| Crystal | Space group | Case | Functional | Remark | Result |
|---|---|---|---|---|---|
| β-Ga2O3 | C2/m | Be on Ga's site, tetrahedral Ga site, charge -1, no free-carrier scattering, 1e20 defects/cm³ | HSE06 (partly with r²SCAN force constants) + T-matrix and Boltzmann transport | the same calculation in r2SCAN missed its lab check on dopants that give free carriers; the defect's scattering is probably a little low; the change in the bonds probably reaches beyond the atoms calculated; the longest shear waves are probably too slow | mean defect-induced phonon scattering rate at 1 THz 0.11 ns⁻¹ |
| otherwise hydrogen-covered germanium (001)-(2×1) surface | - | reaction Cl* + H* → HCl(g) (recombinative desorption) with one atom from each of two neighbouring top atoms that aren't dimerised (GeH-Cl and GeH-H), 2.56 nm² surface cell | transition-state theory on rev-vdW-DF2//r²SCAN+rVV10 | r2SCAN+rVV10 missed its lab check on barriers; a lower path may exist | base-10 logarithm of the barrier-crossing rate constant in s⁻¹ at 300 °C -0.9; base-10 logarithm of the barrier-crossing rate constant in s⁻¹ at 400 °C 1.2; base-10 logarithm of the barrier-crossing rate constant in s⁻¹ at 500 °C 2.8 |
| a-Al2O3 slab with 7.2 surface OH per nm² | - | trichloro(cyclopentadienyl)hafnium adsorbed, 1.11 nm² supercell, gas pressure 10 Pa | transition-state theory on ωB97M-V//r²SCAN+rVV10 | not checked against measurements; includes a surface proton's move; one patch of a glass that a learned potential made; the slab has a lower form | log10(θ) at adsorption-desorption equilibrium for the intact molecule, 250 °C, reactions ignored 0.0 |
| zinc-blende Ge0.5Si0.5 | - | Ga_Ge, modeled as ordered, charge state q = -1 | r²SCAN | - | off-center displacement of Ga 0.00 Å |
| vacuum-separated HfO2 (111) slab containing 5 cation layers and constructed from the monoclinic structure (space group P21/c) | - | 3 NH3 adsorbed on each surface per 49 Å² cell | PBEsol on r²SCAN+rVV10 geometries | not checked against measurements | surface energy per unit area (mean of both faces, relative to the crystal and free NH3 at 0 K) 0.3 J/m²; energy with respect to the bulk monoclinic (P21/c) phase and isolated NH3 at 0 K 104.4 meV per cation; reaction energy per NH3 taken up by the bare film (negative if exothermic) -1.069 eV |
| bromellite (BeO) | - | H_i–F_O center, lowest-energy structure taken separately for each charge | HSE | the pair may not be bound; not checked against measurements | thermodynamic transition level ε(+2/0) relative to the valence band maximum at a hydrostatic volumetric strain of -1.5% 4.364 eV; thermodynamic transition level ε(+2/0) relative to the valence band maximum at a hydrostatic volumetric strain of +1.5% 4.358 eV; defect level E(+2/0) − Ev, (001) biaxial strain of -2% 4.354 eV; defect level E(+2/0) − Ev, (001) biaxial strain of +2% 4.244 eV; defect level E(+2/0) − Ev in the most stable orientation, uniaxially stressed along [100] to -1% strain 4.349 eV; defect level E(+2/0) − Ev in the most stable orientation, uniaxially stressed along [100] to +1% strain 4.332 eV |
| interstitial O in amorphous In-Ga-Zn oxide (In:Ga:Zn = 2:1:1) | - | at a site where it rests at charge 0 as a peroxide ion, with O bonded to In at 2.19 Å, In at 2.19 Å, and O bonded to Zn at 1.94 Å, Zn at 2.04 Å | DD-PBE0 | a learned potential made the glass; not checked against measurements, and a related check on crystals missed; a single hole may be bound too weakly; one site in one model | effective correlation energy U -1.17 eV |
| gas-phase reaction Cu(hfac)(NCMe) → Cu(hfac) + MeCN | - | NCMe: acetonitrile, hfac: hexafluoroacetylacetonato | PBE0-D3(BJ) | - | d(Cu-N) to the leaving ligand in the reactant 1.819 Å; total Wiberg-Mayer bond order to the leaving ligand 0.41; relaxed stretching force constant of the bond being broken 196 N/m; Σq_Bader over the atoms of the leaving ligand, reactant state 0.01 e; De to unrelaxed fragments 159 kJ/mol |
| amorphous Ga-Zn-O with Ga:Zn = 5:1 | - | Ga atom (neighbours O at 1.82, 1.84, 1.87 and 1.88 Å; nearest metal Ga at 3.08 Å; 4.63 Å from the defect) at an O vacancy (charge +1; the missing O was bonded to 3 Ga; nearest metals Ga at 1.8 Å, Ga at 2.1 Å, Ga at 2.6 Å, Ga at 3.1 Å and Ga at 3.1 Å) | r²SCAN | not checked against measurements; a learned potential made the glass; this method's Ga and In couplings were 30 to 70% too small in two measured radicals; the isotropic part lacks core polarization; this form is never the stable one in HSE06 | isotropic ⁶⁹Ga hyperfine interaction A_iso 90.6 MHz; smallest-magnitude principal value of the ⁶⁹Ga hyperfine tensor 88.2 MHz; intermediate-magnitude principal value of the ⁶⁹Ga hyperfine tensor 88.2 MHz; ⁶⁹Ga hyperfine principal value (largest in magnitude) 95.3 MHz |
| tetragonal ZrO2 (P42/nmc) | - | in-plane lattice fixed to the polar phase's (001) plane at -2% biaxial strain, most stable orientation of this phase | r²SCAN+rVV10 | - | mass density ρ 6.239 g/cm^3; effective polar phonon wavenumber 243 1/cm |
| cubic W | Im-3m | impurity-diffusion jump of one tantalum atom into a neighboring tungsten vacancy, jump vector (0.5, 0.5, 0.5) in fractional coordinates, jump length 2.74 Å | r²SCAN + a wind-force scattering model | this method missed its lab check; its sign is often wrong in transition metals | wind effective valence times resistivity, K, with the current parallel to the atomic jump (negative sign for a wind force along the electron flow) 45 μΩ·cm |
| the aqueous cleavage of the Sn-O bond of Sn(OH)3-OSn(OH)2CH3 (a cluster model of a tin-oxo resist) by H3PO4 | - | 3 further explicit waters, etchant at 1 mol/L, a path on which the metal first binds the new group | r²SCAN-D4/SMD//B3LYP-D4 | this method missed its lab check; the change with temperature is unreliable; rough, as its top isn't a saddle; the metal has fewer neighbors than in many solids, so may react far more easily than its film; the metal may hold too few waters; ωB97M-V's barriers on metals are below measured ones; forms with a further bridge, which can be much lower, were left out | log10 of the Eyring rate constant per bond (s⁻¹) at 80 °C and 1 M etchant 5.3; log10 of the Eyring rate constant per bond (s⁻¹) at 160 °C and 1 M etchant 6.7 |